Computed values

Ni₆V₆O₁₉Cl₂ (P1), dopants close together
functional: PBEsol
remark: doubtful: the cells may differ in a second way, such as a distortion that only some of them made, so their differences needn't come from the stated change
E(pair) − E(isolated defects): -0.696 eV